Simulation summary

B3 AlSb, iron incorporated on the aluminum sublattice, charge -1, 4 unpaired electrons
functional: r²SCAN
iron–antimony distance for the 4 closest antimony neighbors: 2.63 Å
force constant k of the Fe–Sb stretch (4 nearest Sb atoms): 4.7 eV/Å²